Calculated properties

Within SevenNet-l3i5 (machine-learned potential), K3RbAu2P2 (space group Pm) is found to have an elastic Debye temperature θ_D of 137.7 K.